Simulation summary

V_O near the a-Al<sub>2</sub>O<sub>3</sub>/a-InGa<sub>3</sub>Zn<sub>2</sub>O<sub>8</sub> interface, 0.4 Å from interface 2 in a-Al<sub>2</sub>O<sub>3</sub>, coordinated by 2 Al, 1 Ga and 1 In by TASK (remark: one site in one model; one charge is only metastable; includes a wider rearrangement of the stack; not converged with the cell's size; a lower structure may be missing; the same calculation in HSE06 missed its lab check) => E(+2/+1) − E<sub>V</sub>, with E<sub>V</sub> of amorphous InGa<sub>3</sub>Zn<sub>2</sub>O<sub>8</sub> 3.63 eV
defect complex of an oxygen vacancy and an added sulfur atom near the a-HfO<sub>2</sub>/a-InGa<sub>3</sub>Zn<sub>2</sub>O<sub>8</sub> heterointerface, in the amorphous InGa<sub>3</sub>Zn<sub>2</sub>O<sub>8</sub>, 0.7 Å away from interface 1 by DFT-HSE06 (remark: one site in one model; a metastable level; the glass itself may hold the carrier; includes a wider rearrangement of the stack; its depth differs with its charge; this method missed its lab check) => E(+4/+3) − E<sub>V</sub>, with E<sub>V</sub> of amorphous InGa<sub>3</sub>Zn<sub>2</sub>O<sub>8</sub> 2.65 eV, E(+3/+2) − E<sub>V</sub>, with E<sub>V</sub> of amorphous InGa<sub>3</sub>Zn<sub>2</sub>O<sub>8</sub> 2.19 eV